DFT results

β-Si3N4, Mn on the Si site (Mn_Si), spin-polarized, total moment 4 μB at charge state -1 and 5 μB at charge state -2; DD-r2SCAN (remark: such values missed their lab check); full width at half maximum of the emission band at 0 K for electron capture at charge -1 0.65 eV; emission bandwidth at 0 K for hole capture by a center of charge -2 0.61 eV
m-HfO2, Mn on the Hf site (Mn_Hf), spin-polarized, total moment 3 μB at charge state 0 and 4 μB at charge state -1; r2SCAN (remark: such values missed their lab check); full width at half maximum of the emission band at 0 K for electron capture at charge 0 0.57 eV
GaN, Fe on the Ga site (Fe_Ga), spin-polarized, total moment 5 μB at charge state 0 and 4 μB at charge state -1; r2SCAN (remark: one charge would lose its carrier to a band; this level is far from its measurements; such values missed their lab check); emission bandwidth at 0 K for hole capture by a center of charge -1 0.43 eV
Si, Zn interstitial (Zn_i), spin-polarized, total moment 0 μB at charge state +2 and 1 μB at charge state +1; HISS (remark: such values missed their lab check); full width at half maximum of the emission band at 0 K for electron capture at charge +2 0.05 eV; emission bandwidth at 0 K for hole capture by a center of charge +1 0.05 eV